Simulation summary

Q: What does r2SCAN meta-GGA give for Mg2In3Sn (Fmmm)?
A: The ωp is 6.48 eV, the root mean square (RMS) electron velocity on the Fermi surface is 10.5 ×10⁵ m/s, the ρ0λ product is 13.2 ×10⁻¹⁶ Ω m², the min. plasma freq. is 5.47 eV, the maximum plasma energy ħω_p is 7.53 eV and the product of bulk resistivity and mean free path (ρ0λ) along the optimal axis is 10.3 ×10⁻¹⁶ Ω m².

Q: What does HSE06 hybrid DFT give for CdNa2F4 (Pbam)?
A: The calculated bandgap energy is 6.09 eV.

Task: estimate the r2SCAN meta-GGA result for Al6Ga2Sr (P4/mmm).
Answer: principal EFG component Vzz at the Sr site 1.77 ×10²¹ V/m², quadrupole asymmetry parameter for strontium 0.00, magnitude of CQ(Sr) 13.1 MHz, highest zero-field quadrupole resonance frequency of the Sr nuclei 2.18 MHz, principal EFG component Vzz at the Ga site 0.60 ×10²¹ V/m² and quadrupole asymmetry parameter for gallium 0.00

Q: What does r2SCAN meta-GGA give for Zn4Ag4Mg (I4/mmm)?
A: The spectral position of the reflectivity minimum is 470 nm and the reflectance at the dip minimum is 70 %.

Q: What does r2SCAN+U give for MnTa2P6O21 (P21/c)?
A: The local magnetic moment on Mn is 4.25 μB.

Q: What does r2SCAN meta-GGA give for Zn3Pt4Ni (I4/mmm)?
A: The N(EF) with SOC is 0.34 per eV per atom and the cohesive energy Ec including the spin-orbit interaction is 4.17 eV/atom.

Task: estimate the r2SCAN+U+rVV10 result for CrPbCsCl6 (P312).
Answer: largest local spin moment inside an integration sphere 2.74 μB

Task: estimate the r2SCAN meta-GGA result for Zn5Ir2La (Immm).
Answer: stiffness matrix element C11 123 GPa, stiffness matrix element C12 56.7 GPa, stiffness matrix element C13 49.9 GPa, stiffness matrix element C22 139 GPa, stiffness matrix element C23 42.4 GPa and stiffness matrix element C33 127 GPa

Task: estimate the r2SCAN meta-GGA result for GaMnGe (P4/nmm).
Answer: stiffness matrix element C11 105 GPa, stiffness matrix element C12 57.3 GPa, stiffness matrix element C13 48.3 GPa, stiffness matrix element C33 182 GPa, stiffness matrix element C44 53.2 GPa and stiffness matrix element C66 39.6 GPa

Task: estimate the r2SCAN meta-GGA result for TaFeB2 (Pnma).
Answer: principal EFG component Vzz at the Ta site 12.2 ×10²¹ V/m², quadrupole asymmetry parameter for tantalum 0.75, magnitude of CQ(Ta) 932 MHz, highest zero-field quadrupole resonance frequency of the Ta nuclei 188 MHz, principal EFG component Vzz at the Fe site 2.97 ×10²¹ V/m² and quadrupole asymmetry parameter for iron 0.67

Q: What does r2SCAN meta-GGA give for Ir2Rh4Fe3 (C2/m)?
A: The orbital-resolved DOS at EF for Fe 3d (eV⁻¹ per Fe atom) is 0.73, the orbital-resolved DOS at EF for Rh 4d (eV⁻¹ per Rh atom) is 0.97 and the orbital-resolved DOS at EF for Ir 5d (eV⁻¹ per Ir atom) is 0.87.

Q: What does r2SCAN meta-GGA give for SnPd6V (P4/mmm)?
A: The calculated bandgap energy is 0.00 eV.